Formula	Space group	Method	Density of states N(E) averaged over approximately EF ± 0.2 eV [states/eV per atom]
VNi5	P-62m	BEEF-vdW	1.142